Computed values

| formula | case | theory | remark | core-level Si 2p3/2 binding energy (from the vacuum level of the adsorbate-free surface, calibrated to one measured line) [eV] |
|---|---|---|---|---|
| GaN(0001) with 75% OH and 25% H2O on the top-layer Ga sites | Si atom (in Cl5Si2; bonded to 3 Cl and Si) of the adsorbed product of the step O-H* + Si2Cl6 → O-Si(SiCl3)Cl2* + HCl (SiCl3 = trichlorosilyl), at a coverage of 0.95/nm² | PBEsol ΔSCF on r2SCAN+rVV10 geometries | its lab check passed, but had no case like this; the slab has an unscreened polarization field; the surface is metastable, as it has a lower form; the slab's own field lowers the top's lines by roughly 0.2 eV against the substrate's; the product may have lower forms | 107.33 |